Task: estimate the HSE06 result for ordered PbSe1.5S0.5 [Pm] (remark: doubtful: the cell and its end members may not have kept one structure).
Answer: E_mix (ref. PbSe2 and PbS2, both Pnnm) 4.913 meV/atom